Formula	Symmetry	System	Functional	Remark	Result
Ca2AsPS6	R3	-1% biaxial strain in the (0001) plane	r²SCAN+D3(BJ)	-	lowest optical phonon at the zone centre (negative if imaginary) 41.05 cm⁻¹
rock-salt cadmium sulfide	-	ε_[001] = +3%, uniaxial	PBEsol	-	lowest optical phonon at the zone centre (negative if imaginary) 67.00 cm⁻¹
MoZnN2	P6_3/mmc	+1.5% biaxial strain parallel to (10-10), zero out-of-plane strain	PBEsol+DMFT	-	largest lasting moment of a d shell in the paramagnet 0.000 μB; largest instantaneous moment of a d shell 1.658 μB
InCu2LaO4	P-3m1	-3% isotropic strain within the (0001) plane	r²SCAN+rVV10	-	volume 15.3 Å³ per atom
Cd4Mg2S3Se3	P3m1	+1% isotropic strain within the (0001) plane	PET-MAD-S 1.6 (machine-learned potential)	-	volume 26.4 Å³ per atom
TaHfB4	Immm	-	MACE-MPA-0 (machine-learned potential)	-	volume 9.6 Å³ per atom
AgLaSi	I4_1md	-	PET-OMAD-S (machine-learned potential)	without LO-TO splitting	highest zone-center phonon frequency 295 cm⁻¹
Al3AgTi4	Pmmm	-	PET-OMAD-S (machine-learned potential)	-	lowest optical phonon at the zone centre (negative if imaginary) 109.0 cm⁻¹